the (100) Au5Hf surface (C2/m, #12) (film thickness 4.4 Å) was studied in PBEsol, where its density of states within about 0.2 eV of the Fermi energy equals 0.522 states/eV per atom. ZrTi2In5 (I4/mmm) was studied in HSEsol, where its density of states within about 0.2 eV of the Fermi energy equals 0.363 states/eV per atom.